Simulation summary

Task: estimate the MACE-MPA-0 (machine-learned potential) result for tetragonal K₅PtAuO₂ [P4/mmm].
Answer: bulk modulus 20 GPa

Q: What does r²SCAN give for the (11-20) surface of Sr2NiCu [R3m] (8.3 Å film)?
A: The mean density of states in a window of roughly ±0.2 eV centred on EF is 0.693 states/eV per atom.